(100) ScF₃ at the fivefold site, ligand transfer F* + HBr → Br* + HF, which hands Br to a top Sc atom (originally bonded to 5 F), 1.62 nm² surface cell | ωB97M-V//r2SCAN+rVV10 (remark: not checked against measurements) | E(most strongly bound state found) − E(separated reactants): -1.43 eV | reaction energy from the strongest-bound state located to the separated products: 1.34 eV
(111) CdF₂, ligand transfer F* + AlCl(CH3)2 → Cl* + AlF(CH3)2, which hands Cl to a top Cd atom (originally bonded to 7 F), 1.50 nm² surface cell | RPBE//r2SCAN+rVV10 (remark: not checked against measurements) | E(most strongly bound state found) − E(separated reactants): -1.59 eV | reaction energy from the strongest-bound state located to the separated products: 0.85 eV
fluorinated m-ZrO₂(-111), F areal density 18.0 × 10¹⁴ cm⁻², ligand transfer F* + HBr → Br* + HF, which hands Br to a top Zr atom (originally bonded to 5 F and 3 O), 1.33 nm² surface cell | ωB97M-V//r2SCAN+rVV10 (remark: not checked against measurements; the starting site has a lower form; the surface is metastable, as it has a lower form) | E(most strongly bound state found) − E(separated reactants): -0.45 eV
fluorinated β-Ga2O3(010), with 11.6 F per nm², ligand transfer F* + TiBr4 → Br* + TiFBr3, which hands Br to a top Ga atom (originally bonded to 3 F and 2 O), 1.37 nm² cell | HSE06-D3(BJ)//r2SCAN+rVV10 (remark: not checked against measurements; the surface is metastable, as it has a lower form) | E(most strongly bound state found) − E(separated reactants): -2.52 eV | reaction energy from the strongest-bound state located to the separated products: 1.65 eV